Calculated properties

With DFT-PBEsol, we obtain for a (100) film of AgPt2Zn2 (~7 Å thick, indexed on the ordered crystal's axes, outermost Pt replaced by Pd) an average distance from each atom to its closest neighbor of 2.603 angstrom, a thickness between the outermost atoms of 5.785 angstrom and a substituent–host nearest-neighbor distance in the film of 2.565 angstrom. With DFT-HSE06, we obtain for a Te atom occupying a Bi lattice site in BiGaHRb [P3m1, No. 156] (x_Te = 25%) a calculated gap between the highest occupied and lowest unoccupied levels of 0.000 eV. Calculations on the (110) Ni3Pd surface [P4/mmm, No. 123] (slab thickness = 5.5 Å) with mBEEF yield a density of states within about 0.2 eV of the Fermi energy of 1.051 states/eV per atom, a DOS spin polarization near E_F of -75.13 % and a maximum local spin moment of 0.967 Bohr magnetons. Calculations on the (010) Ag2Al3Cu7 surface [Imm2, No. 44] (slab thickness = 11.1 Å) with EAM (force field) yield a surface energy per unit area of 1.50 J m-2.